{"compound": "NaLi2Ca6N3Se3", "space_group": "C2/m", "method": "HSE", "remark": "doubtful: it includes the strain energy of another functional's geometry", "excess enthalpy over a mechanical mixture of P4/mmm LiCa2NSe and P4/mmm NaCa2NSe [meV atom⁻¹]": -1.156}